molybdenum (Im-3m) by r2SCAN + transition-state theory with r2SCAN vibrations (remark: this method missed its lab check on diffusion in compounds, but not in pure metals) → activation energy for net-transport (not tracer) diffusion of Mo at 300 °C 4.45 eV, log10 of the mass-transport (non-tracer) diffusion coefficient of Mo in cm²/s at 100 °C -61.6, log10 of the mass-transport (non-tracer) diffusion coefficient of Mo in cm²/s at 300 °C -40.6, log10 of the mass-transport (non-tracer) diffusion coefficient of Mo in cm²/s at 400 °C -34.8, pre-exponential term D0 of Mo diffusion (net transport, not tracer) 0.04 cm²/s, ΔV* for Mo diffusion (net transport, not tracer) 0.63 atomic volumes
hydroxylated m-ZrO2(-111), bridging OH coverage 4.5 nm⁻², reaction [C4H11O3P]* + Ru(tmm)(CO)3 → [C4H11O3P]Ru(tmm)(CO)2* + CO (Ru(tmm)(CO)3 = tricarbonyl(trimethylenemethane)ruthenium) at a full inhibitor layer of butylphosphonic acid (bound by BuPO3H2 + OH* → PC4H10O3* + H2O; 4.5 per nm²), surface cell area 1.33 nm² by optB88-vdW//r2SCAN+rVV10 (remark: not checked against measurements; the reference layer relaxed to a lower form) → reaction energy to the adsorbed products, relative to the separated reactants 1.22 eV
silyl-transfer reaction MoBr4 + SiH4 → Mo(SiH3)Br3 + HBr in the gas phase by PBE0-D3(BJ)//ωB97X-D3(BJ) (remark: not checked against measurements) → transition-state enthalpy relative to the separated reactants at 298 K for the triplet pathway 104.7 kJ/mol
TiN-capped PtSi(010) in the MnP structure, thin cap generated by melt-quench, areal atomic density of layer 43 nm⁻², 2 samples averaged, 134 Å² periodic surface cell by PBEsol + Boltzmann transport (remark: the same calculation in r2SCAN missed its lab check on pure metals; a learned potential made the layer; so thin a layer can crystallize, which makes the result depend on the cell) → surface diffuseness 1 − p (0 = fully specular) 0.771, ⟨Δρ·d⟩ per surface, average over current directions, thick film 23.07 μΩ cm nm, dρ/d(1/t) per surface in the thick-film limit, J ∥ [100] 23.07 μΩ cm nm, dρ/d(1/t) per surface in the thick-film limit, J ∥ [001] 23.11 μΩ cm nm
reaction IrCp(CO)2* → IrCp(CO)* + CO* on Ir(211) by rev-vdW-DF2 (remark: this method missed its lab check; a pose with a barely broken bond is lower; it probably has a faster way to split) → activation energy from the adsorbed reactant 0.07 eV
quartz (silica) (P3221), Al_Si-F_O complex, charge -1, spin 1/2, about C1 symmetry, nucleus: O with 2 Si at 1.60 to 1.65 Å, 1.65 Å from the atom with the most spin by HSE06 hybrid DFT (remark: this charge is never the stable one) → smallest-magnitude principal value of the ¹⁷O hyperfine tensor -56.0 MHz, ¹⁷O HFC principal value Aii (second largest in magnitude) -56.4 MHz, oxygen-17 hyperfine interaction tensor eigenvalue farthest from zero -66.6 MHz, core-polarization contribution to the ¹⁷O isotropic hyperfine coupling constant 1.25 MHz
bare TiN(100), reaction Et2S → C4H9S* + H* (by C-H scission, on the surface's metal atoms; Et2S = diethyl sulfide), 1.16 nm² cell by optB88-vdW//r2SCAN+rVV10 (remark: r2SCAN+rVV10 missed its lab check on barriers) → reaction barrier from the adsorbed state 1.67 eV, TS energy relative to separated reactants 0.60 eV
osmium (P63/mmc), 1/3[-12-10](10-10) slip, compressed by 3% perpendicular to the plane, with the work term for that constant stress included by r2SCAN meta-GGA → modulus of the Burgers vector for this slip 2.738 Å
gaseous Ru(acac)3, name: tris(acetylacetonato)ruthenium by binary-encounter-Bethe (BEB) theory on Hartree-Fock orbitals with an ωB97M-V threshold (remark: not checked against measurements; Hartree-Fock's electronic state may differ from DFT's) → maximum total electron ionization cross section σ_max 46.6 Å², electron energy at the ionization cross section maximum 83 eV
zircon (ZrSiO4), V_O-V_O complex, charge state 0 by r2SCAN meta-GGA (remark: such values missed their lab check) → O 1s ΔBE (initial state, defective minus perfect crystal, 2-atom average at 2.4 Å from the defect center) -0.15 eV, O 1s ΔBE (initial state, defective minus perfect crystal, 2-atom average at 2.5 Å from the defect center) 0.04 eV, O 1s ΔBE (initial state, defective minus perfect crystal, 2-atom average at 3.1 Å from the defect center) 0.24 eV, O 1s ΔBE (initial state, defective minus perfect crystal, 4-atom average at 3.8 Å from the defect center) 0.07 eV, O 1s ΔBE (initial state, defective minus perfect crystal, 2-atom average at 4.0 Å from the defect center) 0.02 eV
germanium-doped monoclinic Hf0.5Zr0.5O2, S.G. P21/c, 6.25% cation-site doping, 1.56% of O sites vacant and uncompensated, relaxed lattice parameters and positions (zero stress), one Hf15Zr15Ge2O63 SQS, no configurational averaging by DFT (PBEsol) (remark: not checked against measurements) → shortest lattice parameter of the pseudocubic cell 5.102 Å, length of the middle pseudocubic axis 5.179 Å, longest pseudocubic axis 5.294 Å
amorphous Ga-Zn oxide (Ga:Zn = 1:5), O atom (bonded to 1 Ga and 2 Zn; 2.72 Å from the defect) at an O vacancy (charge +2; the missing O was bonded to 1 Ga and 2 Zn; nearest metals Zn at 2.0 Å, Ga at 2.0 Å, Zn at 2.5 Å, Zn at 3.2 Å and Ga at 3.2 Å) by HSE06 on r2SCAN geometries (remark: such values missed their lab check; a learned potential made the glass) → NQCC C_Q for ¹⁷O 4.53 MHz
Mo2N (fcc metal with ordered N in half of its octahedral holes)(001) / bcc Mo(110) junction, bottom layer named first, 3:8 surface-cell coincidence, residual strain ≤ 2.4%, close-packed rows at 8° to those of the preceding crystal by r2SCAN + Landauer transport (remark: this method missed its lab check on sharp joins of pure metals; an idealized interface; may not be converged; it has moments that may be an artifact) → area-normalized resistance 1.70 fΩ m², average electron backscattering probability at the interface for incidence from the lower Mo2N 54.9 %, mean electron reflectivity seen from the upper Mo 68.9 %, G/A (Landauer) 0.3651 ×10¹⁵ S/m²
GaN(10-10) with full NH2 coverage of the surface Ga sites and full H coverage of the surface N sites (one per site), reaction N-H* + HfCl4 → N-HfCl3* + HCl (first ligand exchange), 0.99 nm² supercell by transition-state theory on ωB97M-V//r2SCAN+rVV10 (remark: r2SCAN+rVV10 missed its lab check on barriers; a higher saddle may lie on the way; the products lie above the transition state) → log10(k/s⁻¹) from the adsorbed state at 100 °C -1.3, log10(k/s⁻¹) from the adsorbed state at 200 °C 1.5, log10(k/s⁻¹) from the adsorbed state at 300 °C 3.4, log10(k/s⁻¹) from the adsorbed state at 400 °C 4.7
bare Cu(111) surface, reaction Hf(NMe2)4 → Hf(NMe2)3* + NMe2* (Hf(NMe2)4 = tetrakis(dimethylamido)hafnium) at a full inhibitor layer of butylamine (bound by BuNH2 → C4H10N* + ½ H2; 6.1 per nm²), less one molecule per cell,, lateral cell area 1.48 nm², under 10 Pa of gas by transition-state theory on optB88-vdW//r2SCAN+rVV10 (remark: not checked against measurements; a surface atom is drawn up, over an unknown barrier; from a constrained structure, not a true saddle; the inhibitors move aside, over an unknown barrier; with estimated vibrations) → log10 of the rate constant from the adsorbed state in s⁻¹ at 250 °C -25.2
proton bound to O at the 180° domain wall on (100) in tetragonal PbTiO3, a and b fixed to the SrTiO3 lattice, q = +1, defect site (0, 0.5, 0.5) in the paraelectric reference cell, 65 Å² of wall per defect by LDA on r2SCAN+rVV10 geometries (remark: not checked against measurements; uncorrected for its images' field, which can attract the wall) → binding energy between defect and domain wall, Eb > 0 for attraction 0.172 eV, absolute value of the defect energy difference between the two domains 0.030 eV